Simulation summary

cubic ScAl (space group No. 221), palladium impurity atoms dissolved, rich limits set by the pure elements or spontaneous vacancies, ignoring other compounds by RPBE on r2SCAN geometries (remark: the same calculation in r2SCAN missed its lab check; may not be converged with the cell's size; this route is in doubt) → equilibrium activation energy of diffusion by Sc vacancies, from its most stable site (Sc-rich) 3.37 eV, equilibrium activation energy of diffusion by Sc vacancies, from its most stable site (Al-rich) 1.52 eV